| Formula | Space group | System | expt. | Functional | Remark | Result |
|---|---|---|---|---|---|---|
| AlAsGa$_{4}$N$_{4}$ | I-4m2, No. 119 | - | - | HSE | - | ΔE$_{f}$ -0.5 eV/atom |
| wurtzite zinc oxide | P6$_{3}$mc, No. 186 | [0001], [1-100] shear strain component = +6.75% | unstrained ZnO (wurtzite, P63mc): electron mobility = 200 cm²/(V s) (bulk) | PBEsol on HSE06 bands+SOC | - | isotropically averaged electron mobility μ$_{e}$ at 300 K 338.0 cm² V⁻¹ s⁻¹ |
| O$_{2}$PdRh | R-3m, No. 166 | - | - | r²SCAN | - | cell volume per atom 12 Å³ per atom |
| K4H4Te3S | P1 | - | - | GGA-PBEsol | doubtful | mean electronic dielectric constant ε$_{∞}$ 6.601; mean long-wavelength refractive index 2.569 |